AlBN2 in P3m1, trigonal, +0.5% isotropic strain within the (0001) plane by DFT (PBEsol) → computed lowest direct band-gap energy E_dir 4.941 eV
double perovskite strontium aluminum tantalate in Fm-3m, cubic, +3% isotropic strain within the (110) plane by DFT (PBEsol) → computed lowest direct band-gap energy E_dir 3.357 eV